First-principles data

cubic BaSrHfZrO₆ [No. 216] was studied in SevenNet-0+D3(BJ) (machine-learned potential), where its relative energy E_rel (reference: P4/nmm ordering) equals 3.709 meV/atom. Within PBEsol, tetragonal PdAu [No. 139] (remark: doubtful: it includes the strain energy of another functional's geometry) is found to have a relative energy E_rel (reference: P4/nmm ordering) of -14.77 meV/atom.